Relaxed structures from a DFT study of the aqueous equilibrium [Bi(NH2OH)(H2O)7]³⁺ + NH2OH ⇌ [Bi(NH2OH)2(H2O)6]³⁺ + H2O; ligand, in any protonation state: hydroxylamine

They can include metastable forms and fragments. Learned potentials proposed many of the starting structures.

A dissolved species (1 Bi, 18 H, 2 N and 8 O atoms, charge +3, singlet), relaxed in B3LYP-D4 in a continuum of water:
29
pbc="F F F"
Bi -0.21 -0.457 0.092
N 0.189 2.707 0.406
O 0.942 1.55 0.251
H 0.807 3.484 0.683
H -0.297 2.96 -0.468
N 1.662 0.553 -2.215
O 0.641 -0.37 -2.013
H 2.582 0.088 -2.231
H 1.524 1.032 -3.117
O -1.854 -1.894 -1.416
O -1.738 1.206 -1.072
O 0.19 -0.905 2.775
O 2.249 -0.804 0.392
O -1.551 1.099 1.88
O 0.374 -3.022 -0.014
H -0.534 2.561 1.141
H 1.662 1.265 -1.448
H -1.734 -1.674 -2.355
H -2.781 -1.675 -1.228
H -1.847 0.967 -2.008
H -2.636 1.232 -0.703
H 0.003 -1.827 3.014
H 1.109 -0.758 3.051
H 2.459 -1.752 0.432
H 2.597 -0.423 1.216
H -1.281 0.606 2.676
H -2.521 1.089 1.867
H 0.397 -3.433 0.867
H -0.404 -3.404 -0.454

A dissolved species (1 Bi, 16 H, 2 N and 7 O atoms, charge +3, singlet), relaxed in B3LYP-D4 in a continuum of water:
26
pbc="F F F"
Bi -0.291 -0.6 -0.119
N 0.555 2.237 -1.252
O 0.178 1.614 -0.071
H -0.191 2.138 -1.964
H 0.726 3.237 -1.07
N 0.391 0.883 2.582
O -0.576 0.044 2.042
H 1.325 0.437 2.547
H 0.152 1.089 3.563
O -0.418 -2.867 1.189
O -2.737 -0.316 0.244
O -1.358 0.442 -2.311
O 1.967 -0.813 0.951
O 1.541 -0.314 -2.022
H 1.412 1.808 -1.642
H 0.445 1.772 2.054
H -1.075 -3.481 0.822
H -0.701 -2.714 2.106
H -2.991 -0.431 1.177
H -3.274 -0.956 -0.255
H -1.175 -0.065 -3.119
H -2.325 0.51 -2.26
H 2.18 -1.734 1.178
H 2.711 -0.49 0.415
H 1.21 -0.55 -2.905
H 2.318 -0.88 -1.881

A dissolved species (1 Bi, 14 H, 2 N and 6 O atoms, charge +3, singlet), relaxed in B3LYP-D4 in a continuum of water:
23
pbc="F F F"
Bi -0.128 -0.207 -0.956
N 1.446 1.563 1.18
O 1.422 0.28 0.645
H 1.273 2.265 0.43
H 0.727 1.681 1.912
N 0.028 -1.772 1.763
O -0.718 -1.712 0.59
H 0.487 -2.692 1.848
H 0.763 -1.025 1.761
O -2.281 -1.31 -1.752
O -1.507 1.169 0.492
O 0.518 2.364 -1.323
O 1.635 -1.938 -1.28
H 2.372 1.736 1.599
H -0.586 -1.635 2.58
H -2.773 -0.756 -2.382
H -2.913 -1.526 -1.046
H -2.19 0.648 0.948
H -1.975 1.891 0.037
H 1.096 2.515 -2.089
H -0.234 2.968 -1.437
H 2.279 -1.71 -1.972
H 1.259 -2.795 -1.548

A dissolved species (1 Bi, 12 H, 2 N and 5 O atoms, charge +3, singlet), relaxed in B3LYP-D4 in a continuum of water:
20
pbc="F F F"
Bi 0.252 0.779 0.93
N -2.52 -0.628 0.068
O -1.284 -0.898 0.648
H -3.232 -0.453 0.795
H -2.469 0.2 -0.557
N 0.754 -1.576 -1.038
O 1.271 -0.336 -0.675
H -0.163 -1.739 -0.558
H 1.411 -2.327 -0.775
O -1.096 1.639 -0.928
O 2.207 2.124 0.177
O 1.242 -1.011 2.242
H 1.186 -0.865 3.203
H 2.417 2.057 -0.771
H -0.648 1.591 -1.792
H 2.187 -1.147 2.048
H -2.822 -1.441 -0.491
H 0.608 -1.604 -2.058
H 2.091 3.074 0.355
H -1.392 2.561 -0.824

A dissolved species with 12 outer waters (1 Bi, 42 H, 2 N and 20 O atoms, charge +3, singlet), relaxed in B3LYP-D4 in a continuum of water:
65
pbc="F F F"
Bi -0.591 -0.097 0.543
N -0.157 3.023 1.027
O 0.52 1.811 1.01
H 0.279 3.604 1.768
H -0.076 3.469 0.091
N 1.738 0.742 -1.45
O 0.628 -0.1 -1.402
H 2.281 0.504 -2.308
H 1.44 1.744 -1.492
O -2.221 -1.581 -1.186
O -1.939 1.581 -0.705
O -0.617 -0.708 3.17
O 1.781 -0.463 1.24
O -2.299 1.311 2.072
O -0.192 -2.754 0.178
H -1.154 2.887 1.267
H 2.324 0.588 -0.614
H -1.971 -1.296 -2.09
H -3.193 -1.465 -1.102
H -1.827 1.73 -1.674
H -2.901 1.48 -0.514
H -0.359 -1.659 3.187
H 0.162 -0.212 3.507
H 2.061 -1.39 1.446
H 1.887 0.031 2.088
H -2.295 0.759 2.87
H -3.186 1.216 1.655
H -0.302 -3.14 1.077
H -1.049 -2.819 -0.287
O -1.379 2.114 -3.323
H -1.254 1.179 -3.619
H -2.061 2.499 -3.894
O 2.228 -3.838 -0.659
H 2.754 -3.172 -1.162
H 1.33 -3.452 -0.555
O -0.941 -0.553 -3.481
H -0.222 -0.419 -2.806
H -0.559 -1.094 -4.188
O 0.1 -3.352 2.847
H 1.071 -3.359 2.665
H -0.084 -4.125 3.401
O -4.421 1.141 0.34
H -5.177 1.746 0.293
H -4.736 0.274 -0.011
O 3.921 -2.038 -1.889
H 4.223 -1.433 -1.194
H 3.587 -1.45 -2.602
O 0.549 3.322 -1.73
H 1.051 4.029 -2.161
H -0.118 3.026 -2.39
O 1.676 0.817 3.685
H 1.559 1.794 3.637
H 2.289 0.655 4.417
O 2.938 -0.257 -3.815
H 3.598 0.225 -4.338
H 2.274 -0.561 -4.455
O 2.604 -2.999 1.872
H 2.608 -3.417 0.968
H 3.491 -3.123 2.242
O -4.972 -1.305 -0.761
H -5.339 -2.005 -0.197
H -5.541 -1.291 -1.548
O 1.275 3.584 3.439
H 2.112 4.075 3.41
H 0.794 3.967 4.19

A dissolved species with 12 outer waters (1 Bi, 40 H, 2 N and 19 O atoms, charge +3, singlet), relaxed in B3LYP-D4 in a continuum of water:
62
pbc="F F F"
Bi 0.665 -0.925 -0.489
N 0.835 2.04 -1.794
O 1.497 1.241 -0.856
H 0.577 1.457 -2.616
H -0.057 2.422 -1.382
N 0.661 1.342 1.815
O 0.46 -0.025 1.649
H 1.052 1.741 0.936
H 1.332 1.511 2.578
O 0.057 -2.969 0.974
O -1.72 -0.234 -0.383
O -0.085 -0.293 -2.927
O 2.908 -1.052 0.482
O 1.963 -2.657 -1.972
H 1.453 2.81 -2.087
H -0.252 1.816 2.035
H -0.48 -3.631 0.509
H -0.479 -2.648 1.756
H -2.28 -0.313 0.444
H -2.279 -0.373 -1.183
H 0.249 -0.952 -3.579
H -1.067 -0.262 -3.025
H 2.901 -1.818 1.12
H 3.577 -1.281 -0.209
H 1.657 -2.598 -2.905
H 2.906 -2.375 -1.988
O -3.476 2.584 -2.746
H -4.398 2.801 -2.532
H -3.27 3.114 -3.533
O -0.385 -2.525 5.55
H 0.574 -2.59 5.679
H -0.685 -1.934 6.259
O 4.457 -1.522 -1.701
H 4.433 -0.557 -1.936
H 5.386 -1.798 -1.713
O -2.817 -0.101 -2.845
H -3.451 -0.645 -3.336
H -3.139 0.83 -2.9
O 3.96 1.093 -2.092
H 4.572 1.705 -1.657
H 3.132 1.129 -1.554
O -1.083 -1.706 3.009
H -0.818 -1.961 3.924
H -0.483 -0.97 2.726
O -1.93 2.345 2.124
H -2.202 3.096 2.703
H -1.988 2.658 1.195
O -1.634 2.515 -0.628
H -1.676 1.535 -0.515
H -2.295 2.694 -1.333
O 0.975 -2.247 -4.542
H 1.601 -1.996 -5.24
H 0.384 -2.9 -4.95
O -3.091 -0.177 1.894
H -2.774 0.733 2.099
H -2.524 -0.766 2.441
O -2.7 4.419 3.775
H -2.051 4.613 4.47
H -3.519 4.221 4.258
O 2.614 -3.237 2.024
H 1.676 -3.318 1.738
H 2.576 -3.106 2.984
